SrGaSiH (P3m1), +1.2% biaxial strain parallel to (0001)
functional: HSE06@PBE
calculated bandgap: 0.79 eV

Nowotny–Juza LiCdN
functional: PET-OMat-S (machine-learned potential)
E_f: 0.00 eV atom⁻¹

2H-tin disulfide
functional: PBE+D3
harmonic average of the effective mass of holes over crystal directions: 0.628 m0

ZrWTi2Si4 (I-4m2)
functional: PBEsol
ρ_calc: 6.092 g/cm3
average distance from each atom to its closest neighbor: 2.514 angstrom
lattice parameter a: 5.093 angstrom
lattice parameter c: 10.15 angstrom
mean distance between the silicon site and the 6 closest atoms: 2.544 angstrom

Ga2AlPAs2 (I-4m2)
functional: PBEsol
lattice parameter a: 3.957 angstrom
lattice parameter c: 16.77 angstrom
ρ_calc: 4.391 g/cm3
average distance from each atom to its closest neighbor: 2.412 angstrom

TiNbCN (P4/mmm)
functional: MACE-MPA-0 (machine-learned potential)
volume per atom: 10.4 Å³/atom

CdZnS2 (P-4m2), -2.4% biaxial strain in the (001) plane
functional: PBEsol on HSE06 bands with spin–orbit coupling
electron mobility averaged over all directions at 300 K: 409.6 cm² V⁻¹ s⁻¹
mean mobility of electrons parallel to the strained plane at T = 300 K: 406.1 cm² V⁻¹ s⁻¹
electron mobility μe normal to the strain plane at 300 K: 416.6 cm² V⁻¹ s⁻¹
hole mobility μh at 300 K (averaged over directions): 51.05 cm² V⁻¹ s⁻¹
⟨μh⟩ in the strained plane (300 K): 51.70 cm² V⁻¹ s⁻¹
hole drift mobility perpendicular to the plane of strain (T = 300 K): 49.75 cm² V⁻¹ s⁻¹

ScAl2N3 (P3m1), +1% uniaxial strain along [0001]
functional: MACE-MPA-0 (machine-learned potential)
volume per atom: 12.1 Å³/atom